DFT results

compound & case & functional & Si–Si distance to the leaving group [Å] & absolute value of the imaginary frequency [1/cm] & interatomic distance r(Si-O) for the developing bond [Å] & angle θ between the incipient bond and the bond to the leaving group (LG) [degrees] \\
\hline
the first transition state in the aqueous oxidation of the Si-Si bond of SiH(OH)-SiH2 in the ring SiH(OH)(SiH2)4 (a cluster model of amorphous silicon) by H2O2 & 3 further explicit waters, etchant at 1 mol/L, multistep oxidation; at this point: Si-O forms and 3 H transfers & B3LYP-D4/C-PCM & 2.351 & 562 & 1.878 & 97 \\